Computed values

CH<sub>2</sub>CHCH<sub>2</sub>-precovered Ru(0001) (2.9 CH<sub>2</sub>CHCH<sub>2</sub> per nm²) with adsorbed N<sub>2</sub>H<sub>4</sub>, 1.02 nm² cell | rev-vdW-DF2 | d<sub>min</sub>(N–Ru), adsorbate N to surface Ru: 2.23 angstrom | N–H bond length in the adsorbate: 1.03 angstrom | N–N bond length in the adsorbate: 1.46 angstrom